[RPBE at r2SCAN's lattice] low quartz (silicon dioxide), N–Li defect pair (N_O–Li_i), C1-symmetric defect with net charge +1: mean N–Si distance (defect N to 2 Si neighbours) = 1.729 angstrom
[ωB97M(2)//PBE0-D3(BJ)] gas-phase reaction BCl2(NEt2) → BCl2(NHEt) + C2H4 (remark: not checked against measurements): reaction enthalpy change, ΔH_rxn (298 K) = 82.2 kJ mol⁻¹